First-principles data

According to HSE06 on r2SCAN geometries, an O atom (of a hydroxyl; neighbours Zn at 1.97 Å (which has 4 O), Zn at 2.05 Å (4 O), In at 2.22 Å (5 O); H at 0.984 Å; 0.98 Å from the defect) at an O vacancy holding two H (charge +2; as one H on metal and a hydroxyl; the missing O was bonded to 3 Ga; nearest metals Ga at 1.6 Å, Ga at 2.1 Å, Ga at 2.7 Å, Ga at 2.9 Å and In at 3.4 Å) in a-InGaZnO₄ (cooling rate 3 K/ps) (remark: such values missed their lab check; a learned potential made the glass; includes a lasting rearrangement of the glass) has a quadrupole coupling C_Q of ¹⁷O of -4.76 MHz and a field-gradient asymmetry η of 0.23.